Calculated properties

* HfO2(-111) (monoclinic, clean surface), C atom (bonded to 4 F) of intact adsorbed CF4, adsorbed at an areal density of 0.76/nm²: HSE06 ΔSCF on r2SCAN+rVV10 geometries (remark: its lab check passed, but had no case like this; less sure, as electrons probably drifted into a level that the hole pulls down) C 1s binding energy (referenced to the vacuum level of the adsorbate-free surface, calibrated to one measured line) 301.62 eV
* bare Ru(0001) slab, C atom (bonded to 3 H and C) of intact adsorbed acetylacetone (enol), adsorbed at an areal density of 0.99/nm²: r2SCAN ΔSCF on r2SCAN+rVV10 geometries (remark: its lab check passed, but had no case like this) E_B(C 1s) (E_F = 0, calibrated to one experimental line) 284.81 eV
* amorphous SiO2 bearing 4.1 silicon-bound CH3 groups per square nanometer, surface C atom (bonded to 3 H, and to B of the adsorbate; 1.2 Å above the adsorbate-free surface's top heavy atom) beside reacted BCl3 (split into CH3BCl2 (with CH3 from the slab, with no bond to the surface) and Cl (on Si)), adsorbed at an areal density of 0.69/nm²: PBEsol ΔSCF on r2SCAN+rVV10 geometries (remark: its lab check passed, but had no case like this; one small patch, and a learned potential made the glass; other products may be lower) C 1s binding energy (referenced to the vacuum level of the adsorbate-free surface, calibrated to one measured line) 289.44 eV
* Si(100)-(2×1) with the dangling bond of every dimer atom saturated by one Cl, C atom (in C4H12HfO4; bonded to 3 H and O; one of 4 alike) of reacted Hf(OMe)4 (turned into C4H12Cl2HfO4 (with Cl2 from the slab, on Si)), adsorbed at an areal density of 0.85/nm²: r2SCAN ΔSCF on r2SCAN+rVV10 geometries (remark: its lab check passed, but had no case like this; other products may be lower) C 1s binding energy (referenced to the vacuum level of the adsorbate-free surface, calibrated to one measured line) 291.74 eV